Computed values

Compound	System	Theory	Remark	Result
La,Y-codoped t-Hf0.5Zr0.5O2 (P42/nmc) with 6.25% La and 6.25% Y on the cation sublattice and 3.12% of O sites vacant for charge compensation	no applied stress, one SQS realization with cell contents Hf14Zr14La2Y2O62	r²SCAN+rVV10	-	⟨Z*⟩ of La 4.22 e; ⟨Z*⟩ of Hf 5.23 e; ⟨Z*⟩ of Zr 5.36 e; ⟨Z*⟩ of Y 4.00 e; ⟨Z*⟩ of O -2.66 e
HI* on Mo3Si(110) (Si-terminated) with 5.9 I per nm² pre-adsorbed	surface cell area 1.35 nm²	optB88-vdW//rev-vdW-DF2	the same calculation in rev-vdW-DF2 missed its lab check on clean surfaces	surface binding energy of the adsorbate, Eb (negative if bound) -0.27 eV
pristine hexagonal La2O3(0001)	O atom (bonded to H and C, and to 2 La of the surface) of intact adsorbed HCOOH, coverage 0.83 × 10¹⁴ cm⁻²	r²SCAN+rVV10	at best metastable, as a reacted form is lower; a bond of the surface opens	oxygen–hydrogen bond length 0.96 Å; oxygen–carbon bond length 1.58 Å; d_min(O_ads–La_surf) 2.69 Å; longest O–La(surf) bond length 2.70 Å; height above the topmost non-hydrogen atom of the adsorbate-free surface 1.2 Å
single oxygen vacancy with an added NH unit near the amorphous SiO2/amorphous InGaZnO4 heterointerface	0.3 Å into the a-SiO2 from interface 1	HISS	one site in one model; a metastable level in HSE06; the passivant doesn't stay bonded at the defect; the same calculation in HSE06 missed its lab check	trap energy ET − EV for the +1/0 transition, with respect to the a-InGaZnO4 valence band 2.32 eV